Calculated properties

MS-B86bl predicts that the (010) face of SnSeTe (Pnma) (6.0 Å thick) has an electron affinity of 4.39 eV.
PBEsol gives Rb₄SeTe (R-3m) a calculated smallest direct gap of 1.894 eV.
r2SCAN predicts that Ti₂Nb₄Mo₈AlAg (C2/m) has a calculated band gap of 0.00 eV.
PBEsol gives As_{P} (site 1 of 2) in NaP₂SbS₆ (P2₁) (1/8 substitution) a substitution energy of 1.02 eV.
PBEsol gives Mn5FeC2 (Pmn21) a formation energy of -0.18 eV/atom.
r²SCAN+D4 predicts that Se substituting for I in Sr4AuN2I (R-3m) (1 in 4) has a net spin moment of the cell of 1 μB and a largest spin moment on one atom of 0.251 μB.
r2SCAN predicts that a neutral Bi interstitial in Mg4Bi3 (I-43d) (28-atom cell) has a largest shift of a host atom of 2.218 Å.
PBEsol predicts that Zn substituting for Pt in Hf6PtBi (Pm-3) (1 in 4) has a density of states within about 0.4 eV of the Fermi level of 0.791 states/eV per atom.
r²SCAN+D3(BJ) gives Sr_{Na} (site 1 of 2) in sodium selenide NaSe₂ (I-42d) (1/16 substitution) a substitution energy of -1.62 eV.
HSE06 predicts that N_{O} (next to 2 Ta) in strontium tantalum titanium oxide Sr₃Ta₂TiO₉ (P-3m1) (3.7% N substitution) has a density of states within about 0.4 eV of the Fermi level of 0.181 states/eV per atom.
r2SCAN gives neutral V_{In} (site 3 of 3) in indium aluminum phosphide InAlP₂ (Cm) (36-atom supercell, elemental reference states) a formation energy of 3.63 eV.
rMS-RPBEl gives BaNiSi (P4/nmm) (remark: doubtful: it includes the strain energy of another functional's geometry) a formation energy of -0.45 eV/atom.
r2SCAN gives the (10-10) face of Pb₂SnS₂Te (P-3m1) (3.7 Å thick) (remark: doubtful: the cell's symmetry or starting geometry may have kept it from a lower structure) an electron affinity of 3.60 eV.
PBEsol predicts that neutral V_{Ti} (site 1 of 3) in titanium nitride Ti₅N₂ (P-1) (28-atom simulation cell, N-rich chemical potentials) has a formation energy of 2.20 eV.
r2SCAN gives N substituting for O (2-fold site) in CsFeS2O8 (P-3) (4.17% N) (remark: not the ground state) a net spin moment of the cell of 14 μB and a largest spin moment on one atom of 4.116 μB.
PET-OMat-S (machine-learned potential) gives AgMnSe2 (R3m) (remark: not the ground state) a bulk modulus of 57 GPa.
HSE06 predicts that the (100) face of Nb-Rh compound NbRh₅ (Cmmm) (7.7 Å thick) has a work function of 4.78 eV.
r2SCAN predicts that the (110) face of Zr-Ru-Zn compound Zr₂RuZn (P4/mmm) (6.9 Å thick) has a density of states within about 0.2 eV of the Fermi level of 0.692 states/eV per atom.
HSE06 predicts that Hf_{Ta} in Ta₂AlC MAX phase (P6₃/mmc) (1/16 substitution) has a density of states within about 0.4 eV of the Fermi level of 0.246 states/eV per atom.
PBEsol predicts that Au_{Co} (site 1 of 2) in Co-Ag-Cu compound Co₂AgCu₄ (R3m) (25% Au substitution) has a lattice constant a of 2.618 Å, a lattice constant c of 44.30 Å, a mean distance from the doped site to its 12 nearest neighbours of 2.684 Å and a change in volume per atom of 4.865 %.
MS-PBEl predicts that the (11-20) face of magnesium nickel silicide Mg₂NiSi (P6₃/mmc) (6.1 Å thick) has a work function of 3.93 eV.
HISS gives the (110) face of Ba-Ag compound Ba₅Ag (P4/mmm) (8.8 Å thick) a work function of 2.32 eV.
PBEsol gives the (11-20) surface of IrCo2NiGa4 (R-3m) (10.3 Å film) a magnetic moment of 0.01 μB/atom.
r2SCAN gives a two-dimensional crystal of hafnium zirconium titanium sulfide HfZr₂TiS₈ a calculated widest gap near the Fermi level of 1.013 eV and a calculated gap between filled and empty levels of 1.013 eV.
r2SCAN gives Na substituting for Ca (site 3 of 3) in breyite (CaSiO3) (P-1) (1 in 6) a net spin moment of the cell of 1 μB and a largest spin moment on one atom of 0.405 μB.
vdW-DF3-opt2 gives Rb substituting for Ba (14-fold site) in Ba5Au2Bi (Fmmm) (1 in 20) a calculated gap between filled and empty levels of 0.000 eV.
PBEsol gives the Pt-Au-Ag compound Pt₂AuAg₈ (C2/m) a density of states within about 0.4 eV of the Fermi level of 0.329 states/eV per atom.
rev-vdW-DF2 predicts that the (11-20) face of sodium strontium oxide Na₂SrO₂ (P-3m1) (11.2 Å thick) (remark: doubtful: it includes the strain energy of another functional's geometry) has a surface energy of 0.95 J/m2.
HSEsol+SOC predicts that the (100) face of Ta-Pt-Ni compound TaPt₂Ni (Pmmn) (6.6 Å thick) has a work function of 5.14 eV.
r2SCAN gives the (11-20) face of Sr-Ca compound Sr₃Ca₅ (R-3m) (8.0 Å thick) (remark: doubtful) a density of states within about 0.2 eV of the Fermi level of 1.232 states/eV per atom.
revTPSS gives the (010) face of lead tin sulfide Pb₂SnS₃ (Pmmn) (18.6 Å thick) an ionization potential of 4.16 eV.
r²SCAN+D3(BJ) predicts that P_{Se} (next to 3 Cd and 1 Mg) in MgCd₅S₂Se₄ (R3) (1/8 substitution) has a net spin moment of the cell of 1 μB and a largest spin moment on one atom of 0.425 μB.